Calculated properties

* vacuum-separated ZrO$_{2}$ (001) slab containing 6 cation layers and constructed from the monoclinic structure (space group P21/c), unpassivated slab, 2×1 in-plane supercell, 1 La in place of Zr and 1 H interstitial per 54 Å², dopants in the outermost cation plane: r2SCAN+rVV10 (remark: not checked against measurements) mean effective coordination number of La 5.7, mean bond length of La 2.446 Å, mean Bader charge of La 2.22 e, shortest distance from La to H 2.97 Å, mean change in the bond vectors far from the dopants 0.05 Å
* amorphous ternary oxide containing gallium and zinc in a mole ratio of 2 to 1, Ga atom (bonded to 4 O at 1.85 to 1.90 Å), sample 8, generated by quenching, no defect introduced: r2SCAN (remark: such values missed their lab check; a learned potential made the glass) quadrupole coupling C_Q of ⁷¹Ga -15.7 MHz, field-gradient asymmetry η 0.63
* α-cristobalite SiO$_{2}$(101) surface with a coverage of 4.9 F/nm², etch step (*O)SiF3 + ClF3(g) → *OClF2 + SiF4(g) (ClF3 breaking the last Si-O back bond; once the site has reacted with 2 HF), simulation box with 1.63 nm² in-plane area: RPBE//r2SCAN+rVV10 (remark: r2SCAN+rVV10 missed its lab check on barriers; a higher saddle may lie on the way; a lower path may exist; other bonds change too; the saddle may be that of another motion) activation barrier (from the adsorbed state) 1.78 eV, transition-state energy (relative to the separated reactants) 1.94 eV, reverse barrier (from the adsorbed products) 1.79 eV, overall barrier (largest rise from any state to a later one, desorption included) 1.94 eV
* monoclinic YAl$_{3}$N$_{4}$ [Cm], lead at the yttrium position, ordered alloy, under the most favorable growth conditions for the defect, Δμ_Pb = 0 eV and Δμ_Y = -2.89 eV relative to the elemental phases: r2SCAN with HSE06 band edges (remark: the host itself is unstable; the chemical potentials are unsure; not checked against measurements) formation energy with Fermi level at valence band top (charge +1) -0.42 eV, formation energy with Fermi level in mid gap 1.44 eV
* thermal ALD of CuAl2 on Al/Cu-terminated θ-CuAl2(101) from Cu(hfac)(vtms), then Al(CH3)2Cl, then H2, doses: 10 Pa for 2 s then 100 Pa for 10 s then 100 Pa for 10 s, with 5 s purges, hfac: hexafluoroacetylacetonate, vtms: vinyltrimethylsilane, SiC5H12: a mean-field microkinetic model on r2SCAN+rVV10//rev-vdW-DF2 (worse than guessing on published processes) (remark: this model missed its lab check; the precursor already loosens a ligand as it lands; the model has no sink for the precursor's carbon, so any that stays limits growth; some by-products' volatility is assumed; saturation is unsure, as dense layers rebuild the surface; the cycles deposit an excess of the co-reactant's metal, with solid C favoured; the co-reactant alone keeps depositing its own metal; not yet steady) net Al growth per cycle (400 °C) 94 atoms/nm², net Cu growth per cycle (400 °C) 0.00 atoms/nm²
* hydroxylated α-Al$_{2}$O$_{3}$ (0001) with a bridging OH density of 15.3 nm⁻², reaction O-H* + ZnMe2 → O-ZnMe* + CH4 (first ligand exchange), simulation box cross-sectional area: 1.37 nm2: transition-state theory on HSE06-D3(BJ)//r2SCAN+rVV10 (remark: r2SCAN+rVV10 missed its lab check on barriers) log10 of the rate of crossing the barrier in s⁻¹ (from the gas at 1 Torr, per free site, 100 °C) 1.9, log10 of the rate of crossing the barrier in s⁻¹ (from the gas at 1 Torr, per free site, 200 °C) 1.8, log10 of the rate of crossing the barrier in s⁻¹ (from the gas at 1 Torr, per free site, 300 °C) 1.8, log10 of the rate of crossing the barrier in s⁻¹ (from the gas at 1 Torr, per free site, 400 °C) 1.8, log10 of the rate constant of crossing the barrier in s⁻¹ (from the adsorbed state, 100 °C) 3.4, log10 of the rate constant of crossing the barrier in s⁻¹ (from the adsorbed state, 200 °C) 5.4
* Zn/Nb-substituted SrHfO$_{3}$ in the perovskite structure (1 Hf-site Zn and 2 Hf-site Nb per 8 f.u.), lowest-energy config. found, stress = 0, SG P$\bar{1}$, pseudocubic a ≤ b ≤ c: PBEsol (remark: the same calculation in r2SCAN+rVV10 missed its lab check) soft-mode frequency along a 86 cm-1, soft-mode frequency along b 129 cm-1, soft-mode frequency along c 157 cm-1, soft-mode share of the ionic permittivity along a 0.10, soft-mode share of the ionic permittivity along b 0.11, soft-mode share of the ionic permittivity along c 0.19
* amorphous ternary oxide containing indium and gallium in a mole ratio of 2 to 1, Ga atom (bonded to 6 O; 3.72 Å from the defect) at an O vacancy holding one H (charge +1; as H on metal; the missing O was bonded to 4 In; nearest metals In at 2.2 Å, In at 2.2 Å, In at 2.4 Å, In at 2.6 Å and In at 3.6 Å): LAK on r2SCAN geometries (remark: such values missed their lab check; a learned potential made the glass) quadrupole coupling C_Q of ⁷¹Ga -12.3 MHz
* Sb-site-doped InSb (F-43m) with 9.0×10²⁰ O atoms per cm³ (6.25% of that sublattice), periodic impurity array (q = 0), undoped r2SCAN+rVV10 latt. params., w/o SOC: LAK on r2SCAN geometries (remark: not checked against measurements) calculated band gap of the undoped host 0.350 eV
* monoclinic GaAl$_{7}$N$_{8}$ [Cm], barium at the aluminum position, chemically ordered alloy, 2a site, 4 N neighbors, mean bond length 1.90 Å, elemental reservoirs: rev-vdW-DF2 with HSE06 band edges (remark: not converged with the cell's size; not checked against measurements) formation energy with Fermi level in mid gap 6.42 eV, most stable charge with Fermi level in mid gap -1 e
* bromine-assisted abstraction BH$_{3}$* + Br* → BH$_{2}$* + HBr* on Mo(321) precovered with 6.3 Br per nm², slab area 1.11 × 10⁻¹⁴ cm² per cell: r2SCAN+rVV10//rev-vdW-DF2 (remark: not checked against measurements) reaction energy (each species adsorbed separately) 1.67 eV
* α-AlF3(01-12) at its sixfold site, reaction Al* + 3 F* + NH3(g) → Al vacancy + AlF2(NH2)(g) + HF(g) at a top Al atom (originally bonded to 6 F), 1.92 nm² cell: HSE06-D3(BJ)//r2SCAN+rVV10 (remark: r2SCAN+rVV10 missed its lab check on which materials etch) overall reaction energy per atom removed 6.10 eV
* wurtzite GaN [P63mc], Mg on Ga's site next to Mg on Ga's site, charge -1, spin 1/2, about Cs symmetry, nucleus: Ga with 4 N at 1.92 to 1.97 Å, 4.53 Å from the atom with the most spin, mean of 2 alike: HSE06 (remark: the isotropic part lacks core polarization) isotropic ⁶⁹Ga hyperfine coupling a -12.1 MHz, axial ⁶⁹Ga hyperfine coupling b (A∥ = a + 2b) 1.22 MHz
* supported Ru_6 cluster on the θ-TaN(0001) surface with a complete NH layer in the next N positions, most stable configuration found, no reaction with the surface: PBEsol (remark: the same calculation in r2SCAN+rVV10 missed its lab check; the intact adatom is only metastable; rests on an intact structure that is metastable against reacting with the surface; an idealized termination) binding energy per atom against isolated adatoms (positive if bound) 1.23 eV, energy to detach one atom as an isolated adatom 1.25 eV
* gas-phase dissociation V(NtBu)I3⁺ → V(NtBu)I2 + I⁺: ωB97M-V//ωB97X-D3(BJ) (remark: not checked against measurements; far from the other functionals; the double hybrid and the other functionals disagree; includes a large, rough spin-orbit shift) dissociation energy at 0 K 3.34 eV
* a-InGaZnO (In:Ga:Zn = 3:2:1), O atom (bonded to 3 In and 1 Zn at 2.11 to 2.32 Å), sample 3, generated by quenching, no defect introduced: r2SCAN (remark: such values missed their lab check; a learned potential made the glass) quadrupole coupling C_Q of ¹⁷O -3.23 MHz, field-gradient asymmetry η 0.59
* a-InGaZnO (In:Ga:Zn = 10:1:1), In atom (neighbours O at 2.05, 2.07, 2.09, 2.18 and 2.42 Å; nearest metal In at 3.17 Å; 3.77 Å from the defect) at interstitial H (charge +1; as a hydroxyl; nearest metals In at 2.8 Å, Zn at 2.8 Å, In at 2.9 Å, Ga at 3.4 Å and In at 3.7 Å): r2SCAN (remark: such values missed their lab check, which had only other elements; a learned potential made the glass; includes a lasting rearrangement of the glass) quadrupole coupling C_Q of ¹¹⁵In -154 MHz, field-gradient asymmetry η 0.88
* a-InGaZnO (In:Ga:Zn = 1:3:2), O atom (neighbours Ga at 1.84 Å (which has 4 O), Ga at 1.90 Å (5 O), In at 2.11 Å (5 O); 2.9 Å from the defect) at an O vacancy (charge +2; the missing O was bonded to 2 Ga and 1 Zn; nearest metals Ga at 1.9 Å, Zn at 2.6 Å, Ga at 2.6 Å, Ga at 3.3 Å and Zn at 3.4 Å), 1 eV broadening, energies calibrated against the measured ZnO peak: r2SCAN with a full core hole (remark: such values missed their lab check; a learned potential made the glass) peak energy of the O K-edge absorption (5th of 5 peaks) 544.8 eV
* MgF$_{2}$(110) surface, reaction Mg(Me2amd)2* → Mg vacancy + Mg(Me2amd)2(g) (Me2amd = N,N'-dimethylacetamidinate) at a top Mg atom (originally bonded to 5 F), periodic surface cell, 1.58 nm² in area: ωB97M-V//r2SCAN+rVV10 (remark: not checked against measurements; a state may be metastable; crowded by its periodic images) desorption energy of the etch product 4.12 eV
* amorphous Ru$_{46}$W$_{28}$N$_{26}$ with one W atom replaced by Ag, mean across local environments, one per site: RPBE on r2SCAN geometries (remark: not checked against measurements; a learned potential made the glass; some hops end in hardly any well; only 2 sites gave a value; sites were chosen for an easy hop of the host's atom) barrier to hop into a neighbouring W vacancy 0.96 eV, activation energy of the vacancy hop relative to W's own (barrier difference less binding) -0.12 eV
* monoclinic HfO$_{2}$ [P2$_{1}$/c], silicon-titanium pair ($\mathrm{Si_{Hf}}$–$\mathrm{Ti_{Hf}}$), charge -1, spin 1/2, about C1 symmetry, nucleus: O with 1 Ti at 2.07 Å and 3 Hf at 2.17 to 2.26 Å, 2.07 Å from the atom with the most spin: DD-PBE0 on HSE06 geometries isotropic ¹⁷O hyperfine coupling a 2.39 MHz, axial ¹⁷O hyperfine coupling b (A∥ = a + 2b) -1.49 MHz, net spin on the atom (in its Voronoi cell) 0.009 electrons
* amorphous phase of InGaZnO$_{4}$ (3 K/ps quench), Ga atom (bonded to 5 O; 3.74 Å from the defect) at interstitial H (charge +1; as a hydroxyl; nearest metals In at 2.6 Å, In at 2.6 Å, In at 2.6 Å, Zn at 2.7 Å and Zn at 3.0 Å): r2SCAN (remark: not checked against measurements; a learned potential made the glass; without the cell's charged background, about 0.2 eV higher per unit of positive charge; with the core hole its sign may differ) initial-state Ga 1s binding-energy shift (relative to its element's mean in the defect-free film) -0.18 eV, initial-state Ga 1s binding-energy shift (relative to the same atom without the defect) 0.08 eV
* amorphous Ga-Zn oxide (Ga:Zn = 1:1), O atom (bonded to 2 Ga and 1 Zn; 2.83 Å from the defect) at an O vacancy holding two H (charge +2; as one H on metal and a hydroxyl; the missing O was bonded to 2 Ga and 1 Zn; nearest metals Zn at 1.7 Å, Ga at 1.8 Å, Ga at 3.0 Å, Ga at 3.1 Å and Ga at 3.6 Å): HSE06 on r2SCAN geometries (remark: such values missed their lab check; a learned potential made the glass; includes a lasting rearrangement of the glass) quadrupole coupling C_Q of ¹⁷O 5.00 MHz
* Pca2₁ ZrO$_{2}$ with 3.12% Y on cation sites and 1.56% Cl on anion sites, unstressed, one Zr$_{31}$YO$_{63}$Cl SQS, uniform polarization inversion, polar → tetragonal → reversed polar: HSE06 on r2SCAN+rVV10 geometries calculated band gap (at the transition state) 5.57 eV
* substitutionally S-doped InAlP$_{2}$ (P-4m2, 6.25% of P sites, 1.4×10²¹ cm⁻³), ordered alloy, periodic dopants in charge state q = 0, undoped lattice parameters from r2SCAN, w/o SOC: r2SCAN (remark: not checked against measurements) shift on doping of the lowest level into which the conduction band edge splits -0.228 eV, spectral weight of the lowest level into which the conduction band edge splits 38 %, shift on doping of the second-lowest level into which the conduction band edge splits 0.036 eV, spectral weight of the second-lowest level into which the conduction band edge splits 50 %, shift on doping of the third-lowest level into which the conduction band edge splits 0.088 eV, spectral weight of the third-lowest level into which the conduction band edge splits 9 %
* β-phase Si$_{3}$N$_{4}$ (0001) surface functionalized with OH at 6.0 groups/nm² and NH at 6.0 groups/nm², etch step (*N)2(*NH)Si(OH) + HF(g) + NH3(g) → (*N)2(*NH)SiF + H2O(g) + NH3(g) (HF replacing OH, with NH3 as the proton's relay), simulation box with 1.50 nm² in-plane area: transition-state theory on HSE06-D3(BJ)//r2SCAN+rVV10 with a ωB97M-V cluster correction (remark: r2SCAN+rVV10 missed its lab check on barriers; a higher saddle may lie on the way; a lower path may exist; a proton is already shared or passed in the adsorbed state; the saddle covers only a later part of the step; the surface is metastable, as it has a lower form) log10 of the rate constant of crossing the barrier in s⁻¹ (from the adsorbed state, 25 °C) -12.0, log10 of the rate constant of crossing the barrier in s⁻¹ (from the adsorbed state, 250 °C) -1.4, log10 of the rate constant of crossing the barrier in s⁻¹ (from the adsorbed state, 600 °C) 4.3
* pristine fcc Cu, T = 0 K, uniaxial strain along the (001) normal, lateral lattice fixed and shear held at zero, smallest cell, slip excluded: r2SCAN (remark: not checked against measurements) ideal tensile strength (the highest normal stress) 26.9 GPa
* silicon dangling-bond site (two N and one O back-bonds) occupied by Sb, near the interface of a Si$_{4}$O$_{5}$N$_{2}$ layer on Si(001), 4.1 angstroms inside the Si$_{4}$O$_{5}$N$_{2}$ (amorphous) from interface 1: HSE06 (remark: one site in one model; not checked against measurements) passivation reaction energy (negative if exothermic) exchanging atoms with rhombohedral Sb and Si (Fermi level at mid-gap of Si) 2.48 eV
* HfZrO$_{4}$ [Pc], gallium-yttrium pair ($\mathrm{Ga_{Hf}}$–$\mathrm{Y_{Hf}}$), polar orthorhombic phase, Hf and Zr in alternate (001) planes, charge -1, spin 1/2, about C1 symmetry, nucleus: Y with 7 O at 2.15 to 2.52 Å, part of the defect, 2.52 Å from the atom with the most spin: r2SCAN on HSE06 geometries (remark: a lower, rearranged state exists; the isotropic part lacks core polarization) isotropic ⁸⁹Y hyperfine coupling a -0.01 MHz, axial ⁸⁹Y hyperfine coupling b (A∥ = a + 2b) -1.22 MHz
* antipolar Pbca phase of ZrO$_{2}$ with La and V substituted on 3.12% and 3.12% of the cation sites, respectively, stress-free, Zr$_{30}$LaVO$_{64}$ SQS supercell, one configuration: r2SCAN+rVV10 (remark: not checked against measurements) energy relative to the polar Pca21 phase -6.6 meV per formula unit
* amorphous ternary oxide containing indium and zinc in a mole ratio of 2 to 1, O atom (bonded to 3 In and 1 Zn; 3.28 Å from the defect) at interstitial H (charge +1; as a hydroxyl; nearest metals Zn at 2.4 Å, In at 2.6 Å, In at 2.8 Å, In at 2.9 Å and In at 3.0 Å): LAK on r2SCAN geometries (remark: such values missed their lab check; a learned potential made the glass; the structure isn't a minimum in HSE06) quadrupole coupling C_Q of ¹⁷O 3.06 MHz
* ZnF$_{2}$(101) surface, reaction Zn* + 2 F* + 2 SiCl4(g) → Zn vacancy + ZnCl2(g) + 2 SiFCl3(g) at a top Zn atom (originally bonded to 5 F), periodic surface cell, 1.32 nm² in area: r2SCAN+rVV10 (remark: this method missed its lab check on which materials etch) overall reaction energy per atom removed 1.32 eV